trigonal Au2GaYZn2 (space group P-3m1) by r²SCAN → imaginary part of the dielectric constant due to interband transitions at 3 eV 8.7, imaginary part of the dielectric constant due to interband transitions at 5 eV 6.0